Formula & System & Theory & Remark & BE(Ta 4f7/2) relative to E$_{vac}$ of the surface prior to adsorption (single-line experimental calibration) [eV] \\
\hline
α-cristobalite SiO2(101) with 4.9 single silanols per nm² & Ta atom (in C6H18N3Ta; bonded to 3 N, and to O of the surface) of the adsorbed product of the step O-Ta(NMe2)4* + H → O-Ta(NMe2)3* + HNMe2 (earlier: Ta(NMe2)5 binds at O-H and loses NMe2 as HNMe2), coverage 0.61 per nm² & PBEsol ΔSCF on r2SCAN+rVV10 geometries & its lab check passed, but had no case like this; its calibration, in a metal, may not carry over; the product may have lower forms; about the mean of a spin-split line; less sure for a transition metal in a compound & 29.36 \\